Calculated properties

β-Si3N4 in P63/m, Cr on Si's site, neutral, 2 unpaired electrons | PBEsol | on-site IFC of Cr (softest axis) 23.6 eV/Å² | middle eigenvalue of the on-site force-constant matrix of Cr 30.5 eV/Å² | Cr self-force constant along the stiffest principal axis 33.2 eV/Å²
beta-Ga2O3 in C2/m, Cr on Ga's site, octahedral Ga site, neutral, 3 unpaired electrons | HSE06 | on-site IFC of Cr (softest axis) 20.9 eV/Å² | middle eigenvalue of the on-site force-constant matrix of Cr 25.2 eV/Å² | Cr self-force constant along the stiffest principal axis 26.0 eV/Å²
silicon (Si), interstitial chromium atom, +1 charge state with 5 unpaired e⁻ | PBEsol | direction-independent on-site spring constant k of chromium 6.1 eV/Å²
rhombohedral indium gallium zinc oxide (ZnInGaO₄) in R3m, chromium atom occupying a gallium lattice site, ordered cell, defect charge +1, 2S = 2 | r²SCAN | on-site IFC of Cr (softest axis) 15.3 eV/Å² | middle eigenvalue of the on-site force-constant matrix of Cr 38.3 eV/Å² | Cr self-force constant along the stiffest principal axis 38.3 eV/Å²
sapphire (aluminum oxide), chromium atom occupying an aluminum lattice site, charge q = 0, 2S = 3 | PBEsol | on-site IFC of Cr (softest axis) 26.1 eV/Å² | middle eigenvalue of the on-site force-constant matrix of Cr 28.4 eV/Å² | Cr self-force constant along the stiffest principal axis 28.4 eV/Å²
diamond-cubic Ge in Fd-3m, Cr on Ge's site, charge -1, 3 unpaired electrons | PBEsol (remark: from a small supercell, whose images affect the defect strongly; the host's gap nearly or wholly closes in this functional) | on-site IFC of Cr (softest axis) 10.1 eV/Å² | middle eigenvalue of the on-site force-constant matrix of Cr 10.1 eV/Å² | Cr self-force constant along the stiffest principal axis 11.7 eV/Å²
gallium nitride (GaN), chromium atom occupying a gallium lattice site, +1 charge state with 2 unpaired e⁻ | r²SCAN | on-site IFC of Cr (softest axis) 22.1 eV/Å² | middle eigenvalue of the on-site force-constant matrix of Cr 24.1 eV/Å² | Cr self-force constant along the stiffest principal axis 24.1 eV/Å²
cubic boron arsenide, chromium atom occupying a boron lattice site, charge q = 0, 2S = 3 | PBEsol (remark: from a small supercell, whose images affect the defect strongly; rough, as an atom is too loosely held to be harmonic) | on-site IFC of Cr (softest axis) 14.4 eV/Å² | middle eigenvalue of the on-site force-constant matrix of Cr 14.4 eV/Å² | Cr self-force constant along the stiffest principal axis 19.6 eV/Å²